First-principles data

When La2IrGa2 (C2/m) is calculated with DFT (r2SCAN), the modulus of rigidity is 20.9 GPa, the Young's modulus (Y) is 57.0 GPa, the Poisson's ratio is 0.36, the ρ is 8.13 g/cc, the bulk modulus under hydrostatic loading is 67.6 GPa and the elastic anisotropy index Aᵁ is 1.4. When Sc2NiGe3 (Cm, no. 8) is calculated with DFT (r2SCAN), the modulus of rigidity is 43.2 GPa, the Young's modulus (Y) is 114 GPa, the Poisson's ratio is 0.32, the ρ is 6.06 g/cc, the bulk modulus under hydrostatic loading is 104 GPa and the elastic anisotropy index Aᵁ is 1.4. In experiments on EuIn2As2 (P63/mmc), the density is 6.438 g/cm³ (hexagonal, single crystal, 90 K, calculated from X-ray cell). When EuIn2As2 (P63/mmc, no. 194) is calculated with r2SCAN+rVV10, the modulus of rigidity is 32.0 GPa, the Young's modulus (Y) is 80.1 GPa, the Poisson's ratio is 0.25, the ρ is 6.45 g/cc, the bulk modulus under hydrostatic loading is 54.0 GPa and the elastic anisotropy index Aᵁ is 0.02. When Ba2LaAl2P4 (C2/m, no. 12) is calculated with r2SCAN+rVV10, the modulus of rigidity is 28.3 GPa, the Young's modulus (Y) is 72.0 GPa, the Poisson's ratio is 0.27, the ρ is 4.28 g/cc, the bulk modulus under hydrostatic loading is 52.7 GPa and the elastic anisotropy index Aᵁ is 0.49. We ran DFT (r2SCAN) on Pd8In2Se (P4/mmm, no. 123) and found that its modulus of rigidity is 51.3 GPa, its Young's modulus (Y) is 138 GPa, its Poisson's ratio is 0.35, its ρ is 10.7 g/cc, its bulk modulus under hydrostatic loading is 152 GPa and its elastic anisotropy index Aᵁ is 0.40. We ran DFT (r2SCAN) on AgFeCr4Se8 (F-43m) and found that its modulus of rigidity is 28.2 GPa, its Young's modulus (Y) is 75.1 GPa, its Poisson's ratio is 0.33, its ρ is 5.60 g/cc, its bulk modulus under hydrostatic loading is 74.2 GPa and its elastic anisotropy index Aᵁ is 0.12. We ran r2SCAN+rVV10 on Ca5MgSe6 (C2/m, no. 12) and found that its modulus of rigidity is 37.4 GPa, its Young's modulus (Y) is 91.6 GPa, its Poisson's ratio is 0.23, its ρ is 3.89 g/cc, its bulk modulus under hydrostatic loading is 55.6 GPa and its elastic anisotropy index Aᵁ is 0.24. When Pd3Cu3Au2 (Pmmm, no. 47) is calculated with DFT (r2SCAN), the modulus of rigidity is 46.8 GPa, the Young's modulus (Y) is 128 GPa, the Poisson's ratio is 0.37, the ρ is 13.1 g/cc, the bulk modulus under hydrostatic loading is 168 GPa and the elastic anisotropy index Aᵁ is 1.3. When La4Pt3Au5 (Pm, no. 6) is calculated with DFT (r2SCAN), the modulus of rigidity is 26.5 GPa, the Young's modulus (Y) is 73.0 GPa, the Poisson's ratio is 0.37, the ρ is 12.8 g/cc, the bulk modulus under hydrostatic loading is 96.2 GPa and the elastic anisotropy index Aᵁ is 0.58. We ran DFT (r2SCAN) on SrCa (Pmmn, no. 59) and found that its modulus of rigidity is 7.2 GPa, its Young's modulus (Y) is 18.5 GPa, its Poisson's ratio is 0.29, its ρ is 2.14 g/cc, its bulk modulus under hydrostatic loading is 14.4 GPa and its elastic anisotropy index Aᵁ is 5.8. When Y4CoCu3 (P4/mmm, no. 123) is calculated with DFT (r2SCAN), the modulus of rigidity is 38.1 GPa, the Young's modulus (Y) is 97.4 GPa, the Poisson's ratio is 0.28, the ρ is 6.13 g/cc, the bulk modulus under hydrostatic loading is 73.5 GPa and the elastic anisotropy index Aᵁ is 0.00. We ran r2SCAN+U on NiMnO2F2 (P2/c, no. 13) and found that its modulus of rigidity is 76.7 GPa, its Young's modulus (Y) is 197 GPa, its Poisson's ratio is 0.29, its ρ is 5.03 g/cc, its bulk modulus under hydrostatic loading is 153 GPa and its elastic anisotropy index Aᵁ is 0.40. We ran r2SCAN+rVV10 on CrTeS4 (P2/m, no. 10) and found that its modulus of rigidity is 27.4 GPa, its Young's modulus (Y) is 66.4 GPa, its Poisson's ratio is 0.21, its ρ is 4.04 g/cc, its bulk modulus under hydrostatic loading is 26.8 GPa and its elastic anisotropy index Aᵁ is 5.2. We ran DFT (r2SCAN) on Ca2CuO2F2 (I4/mmm, no. 139) and found that its modulus of rigidity is 59.2 GPa, its Young's modulus (Y) is 152 GPa, its Poisson's ratio is 0.28, its ρ is 4.09 g/cc, its bulk modulus under hydrostatic loading is 112 GPa and its elastic anisotropy index Aᵁ is 1.2. When Ba2SrGe2 (C2/c, no. 15) is calculated with DFT (r2SCAN), the modulus of rigidity is 11.8 GPa, the Young's modulus (Y) is 30.3 GPa, the Poisson's ratio is 0.29, the ρ is 4.53 g/cc, the bulk modulus under hydrostatic loading is 22.3 GPa and the elastic anisotropy index Aᵁ is 5.0. When Sr2Sc2O5 (P4/mmm, no. 123) is calculated with DFT (r2SCAN), the modulus of rigidity is 36.4 GPa, the Young's modulus (Y) is 99.5 GPa, the Poisson's ratio is 0.36, the ρ is 4.41 g/cc, the bulk modulus under hydrostatic loading is 119 GPa and the elastic anisotropy index Aᵁ is 11.